First-principles data

Q: What does DFT-r2SCAN give for tetragonal Ta₃WMn₂ intermetallic (No. 123)?
A: The zz component of the W electric-field-gradient tensor in its principal axis system is 11.4 ×10²¹ V/m², the ηQ(W) is 0.00, the zz component of the Mn electric-field-gradient tensor in its principal axis system is -1.58 ×10²¹ V/m², the ηQ(Mn) is 0.00, the magnitude of the Mn quadrupole coupling constant is 12.6 MHz and the highest zero-field quadrupole resonance frequency of the Mn nuclei is 3.78 MHz.